DFT results

Crystal & Symmetry & System & lab value & Functional & Elastic Debye temperature [K] \\
\hline
CdBeSSe & P3m1, No. 156 & - & - & DFT (LDA) & 299.8 \\
Pt & - & - & Debye temperature 225 K (fcc, 298 K) & DFT-r2SCAN & 213.0 \\
InGa2N3 & P3m1 & - & - & DFT-PBEsol & 500.1 \\
RuPdSi$_{2}$ & P4/mmm, No. 123 & - & - & r2SCAN+SOC & 357.6 \\
L10 TiAl & - & under an applied pressure of 4 GPa & - & DFT-PBEsol & 573.0 \\
rocksalt YS & Fm-3m, No. 225 & - & Debye temperature 358 K (single crystal, calorimetric, low-temperature specific heat) & DFT-r2SCAN & 379.7 \\
Cu & Fm-3m & - & Debye temperature 315 K (fcc) & DFT-r2SCAN & 370.7 \\
HfTaCN & P4/mmm, No. 123 & - & - & DFT-PBEsol & 553.7 \\
BeZnS2 & P3m1 & - & - & DFT-PBE & 461.4 \\
WIr$_{2}$Cu & P4/mmm, No. 123 & - & - & DFT-r2SCAN & 368.7 \\